| compound | system | functional | remark | initial-state O 1s binding energy relative to the average for oxygen in the defect-free film [eV] | initial-state O 1s core-level shift (CLS) from the same atom's binding energy in the pristine structure [eV] |
|---|---|---|---|---|---|
| amorphous InGaZnO₄ | O atom (bonded to 2 In, 1 Ga and 1 Zn; 2.84 Å from the defect) at an O vacancy holding one H (charge -1; as H on metal; the missing O was bonded to 3 In and 1 Zn; nearest metals In at 2.1 Å, Zn at 2.3 Å, In at 2.5 Å, In at 2.8 Å and Ga at 3.0 Å) | r2SCAN meta-GGA | not checked against measurements; a learned potential made the glass; it may ionize in a larger cell; metals trap two of the electrons, and in HSE06 such forms are almost never as stable as charge +1; includes a lasting rearrangement of the glass; without the cell's charged background, about 0.2 eV higher per unit of positive charge; with the core hole its sign may differ | 0.52 | 0.04 |